Calculated properties

Compound  Space group  Theory  Room-temperature resistivity [μΩ·cm]
TbAu2Al2  P4/nmm, No. 129  r2SCAN meta-GGA  19.0